{"compound": "Cu2AsO4", "space_group": "No. 141", "system": "As-site P, 1 in every 4 substituted", "method": "r2SCAN+D3(BJ)", "density of states N(E) averaged over approximately EF ± 0.4 eV [states/eV per atom]": 0.301, "spin polarization P close to the Fermi level [%]": -99.52, "net spin magnetic moment per cell [Bohr magnetons]": 4, "maximum local spin moment [Bohr magnetons]": 0.400}
{"compound": "Hf3Ge2", "space_group": "No. 127", "system": "Hf-site Ta (6-fold site), 16.7% Ta doping", "method": "SCAN", "density of states N(E) averaged over approximately EF ± 0.4 eV [states/eV per atom]": 0.558}